WC run on PbCdTe2(11-20) surface [No. 166], 8.8 Å film finished: electron affinity = 4.20 eV
PBE+D3 run on red copper oxide(111) surface [No. 224], 7.3 Å film finished: electron affinity = 4.23 eV; vs experimental value: Cu2O (Pn-3m): electron affinity = 3.1 eV (approximate value)
rev-vdW-DF2 run on plumbous bromide [No. 62], atomically thin sheet, 3 layers finished: electron affinity = 4.50 eV
LDA run on 2H-germanium(10-11) surface, 7.7 Å film, hydrogen-capped finished: electron affinity = 3.73 eV
LDA run on ordered Ga0.4In0.6As(11-20) surface [No. 160], 8.4 Å film finished: electron affinity = 4.07 eV
PBE run on ZrWN2O2(010) surface [No. 7], 5.1 Å film finished: electron affinity = 5.00 eV
PW91 run on rock-salt magnesium monosulfide(001) surface, 7.8 Å film finished: electron affinity = 2.87 eV
PBE+D3 run on CsCl-type rubidium bromide(110) surface, 14.4 Å film finished: electron affinity = 1.53 eV
PBEsol run on HfSn3Se6S2, atomically thin sheet finished: electron affinity = 5.83 eV
LDA run on GeSb2Se2Te2 [No. 160], atomically thin sheet, 1 layer (remark: doubtful) finished: electron affinity = 5.77 eV
HSE06@PBE run on ordered GaSe0.5S0.5 [No. 186], atomically thin sheet, 2 layers (remark: doubtful) finished: electron affinity = 3.35 eV
rev-vdW-DF2 run on GeC5(11-20) surface [No. 156], 8.3 Å film finished: electron affinity = 4.56 eV
LDA run on HfZr2Se6 [No. 148], atomically thin sheet, 3 layers finished: electron affinity = 5.43 eV
RPBE run on rutile (titanium(IV) oxide), (100)-oriented surface, 4.6 Å film finished: electron affinity = 4.56 eV; vs experimental value: TiO2 (rutile, P42/mnm): electron affinity = 3.9 eV (approximate)
PBE run on ordered Mg0.2Hg0.8Te(100) surface [No. 119], 6.9 Å film finished: electron affinity = 3.75 eV
PBE run on orthorhombic BaF2 [Pnma], (010) surface, 6.2 Å film finished: electron affinity = 1.06 eV